We ran PBEsol ΔSCF on r2SCAN+rVV10 geometries on a surface Ge atom (bonded to 3 Ge, and to Cl of the adsorbate; 1.7 Å below the adsorbate-free surface's top heavy atom) beside reacted HfCl4 (split into Cl3HHfO (with OH from the slab, on O) and Cl (on Ge)) on (2×1)-reconstructed Ge(100) surface with one Ge–OH and one Ge–H per dimer, all Ge–OH on the same side of the row (surface coverage 0.78 nm⁻²) (remark: its lab check passed, but had no case like this; a 3p hole stands in for the 3d one; other products may be lower) and found that its core-level Ge 3d5/2 binding energy (from the vacuum level of the adsorbate-free surface, calibrated to one measured line) is 34.45 eV and its core-level Ge 3d5/2 binding-energy shift (relative to the substrate's own line) is 0.58 eV.